Compound	Space group	System	Functional	Formation energy [eV per atom]
orthorhombic Sn₁₆O₃₁	Fmm2, no. 42	no spin	r2SCAN	-1.81